Within r²SCAN+rVV10, t-HfO2 (space group P42/nmc) with uncompensated vacancies on 4.69% of the O sublattice (supercell of Hf32O61, σij = 0 for all components) is found to have a Hf effective coordination number of 6.3, a mean bond length at Hf sites of 2.136 Å, an O effective coordination number of 3.3 and a mean bond length at O sites of 2.136 Å.

Within r²SCAN+rVV10, monoclinic (P21/c) HfO2 with uncompensated vacancies on 1.56% of the O sites (clamped to the polar phase's (001) plane at -2% biaxial strain, in its own lowest orientation, Hf32O63 cell) is found to have a Hf effective coordination number of 6.6, a mean bond length at Hf sites of 2.106 Å, an O effective coordination number of 3.4 and a mean bond length at O sites of 2.106 Å.

Within r²SCAN+rVV10, non-polar orthorhombic (Pbcn) HfO2 with uncompensated vacancies on 3.12% of the O sites (supercell of Hf32O62, σij = 0 for all components) is found to have a Hf effective coordination number of 5.7, a mean bond length at Hf sites of 2.079 Å, an O effective coordination number of 2.9 and a mean bond length at O sites of 2.079 Å.

Within r²SCAN+rVV10, Ti-site-substituted CaTiO3 in the perovskite structure (6 Hf per 8 f.u.) (single SQS, zero stress, space group P1) (remark: not checked against measurements) is found to have an effective coordination number (ECoN) of Hf of 6, a maximum displacement of hafnium atoms from their ideal sites of 0.02 Å, an average distance from Ti to its bonded neighbors of 1.956 Å, a shortest Ti bond length of 1.844 Å, an effective coordination number (ECoN) of Ti of 5.4 and a maximum displacement of titanium atoms from their ideal sites of 0.14 Å.

antipolar orthorhombic (Pbca) HfO2 (clamped to the polar phase's (011) plane at +1% biaxial strain, in its own lowest orientation) was studied in r²SCAN+rVV10, where its Hf effective coordination number equals 6.9, its mean bond length at Hf sites equals 2.143 Å, its O effective coordination number equals 3.5 and its mean bond length at O sites equals 2.141 Å.

Within r²SCAN+rVV10, zinc blende Al0.67Sc0.33N with Mg on 8.33% of the cation sites and Hf on 8.33% of the cation sites (stress-free, one quasi-random Al24Sc16Hf4Mg4N48 cell) is found to have a Hf effective coordination number of 4.0, a mean bond length at Hf sites of 2.039 Å, a N effective coordination number of 3.8 and a mean bond length at N sites of 1.980 Å.

Within r²SCAN+rVV10, tetragonal (P42/nmc) Hf0.5Zr0.5O2 (stress-free, one quasi-random Hf16Zr16O64 cell) is found to have a Hf effective coordination number of 6.6, a mean bond length at Hf sites of 2.140 Å, a Zr effective coordination number of 6.7, a mean bond length at Zr sites of 2.154 Å, an O effective coordination number of 3.3 and a mean bond length at O sites of 2.147 Å.

Ti-site-substituted SrTiO3 in the perovskite structure (6 Hf per 8 f.u.) (single SQS, zero stress, space group P21) was studied in r²SCAN+rVV10 (remark: not checked against measurements), where its effective coordination number (ECoN) of Hf equals 6, its maximum displacement of hafnium atoms from their ideal sites equals 0.02 Å, its average distance from Ti to its bonded neighbors equals 1.954 Å, its shortest Ti bond length equals 1.845 Å, its effective coordination number (ECoN) of Ti equals 5.5 and its maximum displacement of titanium atoms from their ideal sites equals 0.13 Å.

Within r²SCAN+rVV10, CaHfO3 perovskite ((001)-oriented film under +1% biaxial strain, space group P21/m) (remark: not checked against measurements) is found to have an effective coordination number (ECoN) of Hf of 6, a maximum displacement of hafnium atoms from their ideal sites of 0.00 Å and a maximum displacement of oxygen atoms from their ideal sites of 0.61 Å.